Within r2SCAN + spin-orbit coupling, ScOF (scandium oxyfluoride) (space group P41212, #92) is found to have a spin-orbit-induced spin splitting in the valence band of 0.00 meV and a spin-orbit-induced spin splitting in the conduction band of 0.00 meV. Within DFT-r2SCAN, Ni12InSb3 (space group P4/mmm, #123) is found to have a reflectance at 450 nm of 48 %, a reflectance at 550 nm of 60 %, a reflectance at 633 nm of 67 % and a reflectance at 650 nm of 68 %. Within r2SCAN shifted to the HSE06 gap, K2HfTe3O12 (space group R-3m, #166) is found to have a real part of the refractive index at 589 nm with the electric field perpendicular to c of 1.82 and a refractive index along the c axis at 589 nm of 1.86. Within DFT-r2SCAN, Na5Gd4Si4O16F (space group I-4, #82) is found to have an electric field gradient V_zz at Gd of -12.7 ×10²¹ V/m², an asymmetry parameter η of the Gd EFG tensor of 0.47, a magnitude of e²qQ/h at the Gd site of 389 MHz, a highest ν_NQR(Gd) of 201 MHz, an electric field gradient V_zz at Si of 1.11 ×10²¹ V/m² and an asymmetry parameter η of the Si EFG tensor of 0.27. Within DFT-r2SCAN, Mg4PtCu (space group I422, #97) is found to have an interband contribution to ε_2 at 3 eV of 6.6 and an interband contribution to ε_2 at 5 eV of 3.9. SrCu4Sb2 (space group P42/mnm) was studied in DFT-r2SCAN, where its V/N equals 19 Å³ per atom. Within r2SCAN+rVV10, MgSnAsP (space group I212121, #24) is found to have an electron DOS effective mass of 0.13 m_0, a N_c at 300 K of 1.2e+18 cm^-3, an energy separation between the two lowest conduction bands of 0.36 eV, a hole effective mass of 0.58 m_0, a m*_DOS,h of 0.88 m_0 and an effective DOS N_v (T = 300 K) of 2.1e+19 cm^-3. CoTi3S6 (space group P6322, #182) was studied in DFT-r2SCAN, where its V/N equals 17 Å³ per atom. Ba3SnS4 (space group Pm-3m, #221) was studied in r2SCAN+rVV10, where its mean energy of the filled sulfur 3p states measured from the valence band edge equals -1.87 eV. GdBi2O4Br (space group P4/mmm) was studied in r2SCAN shifted to the HSE06 gap, where its real part of the refractive index at 589 nm with the electric field perpendicular to c equals 2.37 and its refractive index along the c axis at 589 nm equals 2.26. Within DFT-r2SCAN, La3RhGa3 (space group C2/m) is found to have a La 5d projected DOS at the Fermi level (states/eV per La atom) of 0.74, a La 4f projected DOS at the Fermi level (states/eV per La atom) of 0.090, a Rh 4d projected DOS at the Fermi level (states/eV per Rh atom) of 0.41, a Ga 4s projected DOS at the Fermi level (states/eV per Ga atom) of 0.029 and a Ga 4p projected DOS at the Fermi level (states/eV per Ga atom) of 0.54. Within DFT-r2SCAN, Ag7Te (space group Fm-3m, #225) is found to have a small-sphere absorption in water over the 400–700 nm range of 23 μm²/μm³ and a small-sphere absorption in water over the 700–1350 nm range of 2.6 μm²/μm³.